DFT results

CuGa₄InSe₈ (P4̄2m), As substituting for Se (As_Se) (next to 1 Cu and 2 Ga), 1/16 substitution by HSE06 (remark: doubtful) → net spin moment of the cell 0.000 μB, largest spin moment on one atom 0.000 μB
skutterudite As₁₂Fe₄Pr, neutral vacancy on the As sublattice (V_As), supercell size: 34 atoms by PBEsol (remark: doubtful) → net spin moment of the cell 3.889 μB, largest spin moment on one atom 1.985 μB
perovskite potassium vanadium trifluoride, Ba substituting for K (Ba_K), 1/8 substitution by vdW-DF-C09 (remark: not the ground state) → net spin moment of the cell 25 μB, largest spin moment on one atom 2.763 μB
CdSSe₂Zn₂ (I4̄m2), neutral H in an interstitial position (Hᵢ), supercell size: 30 atoms by PBEsol+D3 → net spin moment of the cell 0.926 μB, largest spin moment on one atom 0.293 μB
CsHgRbTe (F4̄3m), Sb substituting for Te (Sb_Te), 1/8 substitution by LDA → net spin moment of the cell 1 μB
wurtzite-stannite CZGS (Pmn2₁), Ir substituting for Zn (Ir_Zn), 1/4 substitution by vdW-DF-cx → net spin moment of the cell 0.916 μB, largest spin moment on one atom 0.452 μB
orthorhombic lanthanum orthotantalate, Pt substituting for Ta (Pt_Ta), 1/4 substitution by PBEsol → net spin moment of the cell 1 μB, largest spin moment on one atom 0.304 μB
Al₄Ga₃N₇ (C2/m), neutral vacancy on the Ga sublattice (V_Ga) (site 2 of 2), supercell size: 42 atoms by r2SCAN → net spin moment of the cell 2.997 μB, largest spin moment on one atom 0.278 μB
Al₆BP₇ (R3m), neutral native P interstitial (Pᵢ), supercell size: 42 atoms by PBEsol+D3(BJ) (remark: doubtful) → net spin moment of the cell 0.125 μB, largest spin moment on one atom 0.013 μB
β-moly disilicide (P6₂22), Fe substituting for Mo (Fe_Mo), 1/9 substitution by PBEsol+SOC → net spin moment of the cell 1.937 μB, largest spin moment on one atom 1.485 μB, largest orbital moment on one atom, in size 0.004 μB
Cs₂F₄O₂Te (C2/m), Cl substituting for O (Cl_O), 1/8 substitution by r2SCAN → net spin moment of the cell 1 μB, largest spin moment on one atom 0.254 μB
RbAg3Te2 (P-3m1), neutral H interstitial, 36-atom cell by PBEsol → net spin moment of the cell 1 μB, largest spin moment on one atom 0.166 μB
BrIPb (Pnma), Sb substituting for Pb (Sb_Pb), 1/8 substitution by PBEsol → net spin moment of the cell 1 μB, largest spin moment on one atom 0.415 μB
tetragonal copper(II) chromite (I4₁/amd), Ag substituting for Cu (Ag_Cu), 1/4 substitution by HSE06 (remark: doubtful) → net spin moment of the cell 20 μB, largest spin moment on one atom 2.843 μB
rubidium trichlorostannate (RbSnCl₃) (R3̄), neutral vacancy on the Rb sublattice (V_Rb), supercell size: 30 atoms by vdW-DF2 → net spin moment of the cell 0.984 μB, largest spin moment on one atom 0.136 μB
cristobalite-type NOP (I2₁2₁2₁), neutral vacancy on the N sublattice (V_N), supercell size: 48 atoms by r2SCAN → net spin moment of the cell 1 μB, largest spin moment on one atom 0.120 μB